formula & symmetry & method & remark & highest zone-center phonon frequency [cm⁻¹] \\
\hline
Sn5SiGe6 & P3m1 & GFN1-xTB (tight binding) & without LO-TO splitting & 279 \\